First-principles data

Calculations on monoclinic Rb2Tl3PuO6 [C2/m, no. 12] with r2SCAN+U yield an EFG tensor eigenvalue Vzz for Rb of 5.52 ×10²¹ V/m², a Rb quadrupolar asymmetry parameter ηQ of 0.37, a magnitude of the Rb quadrupole coupling constant of 17.8 MHz and a position of the highest-frequency peak in the rubidium NQR spectrum of 9.12 MHz. Calculations on orthorhombic RbTlCu2I4 [I222, no. 23] with r2SCAN+rVV10 shifted to the HSE06 gap yield a direct absorption onset at α = 1 μm⁻¹ of 3.75 eV, a theoretical onset–gap separation (E_onset − E_gap) of 0.08 eV, a direct absorption onset at α = 10 μm⁻¹ of 3.78 eV, a 589 nm absorption coefficient due to k-conserving transitions of 0.00 per μm and an ideal solar cell efficiency for a 0.5 μm thick absorber with direct absorption only of 0.4 %. Calculations on monoclinic RhF3 [C2/c, no. 15] with r2SCAN shifted to the HSE06 gap yield a RI at 589 nm (along b) of 2.20, a refractive index at 589 nm at 7° to the c axis of 2.24 and a refractive index at 589 nm for light polarized almost perpendicular to the bc plane of 2.70. Calculations on tetragonal RbNa2TaO4 [I-42m, no. 121] with r²SCAN yield a nearest-neighbour bond length d(Ta–O) of 1.86 Å, a nearest-neighbour bond length d(Na–O) of 2.33 Å and a nearest-neighbour bond length d(Rb–O) of 2.87 Å.